| crystal | symmetry | functional | conduction-band effective mass [m0] |
|---|---|---|---|
| LaYLu2O6 | P4/mmm, #123 | SCAN | 0.71 |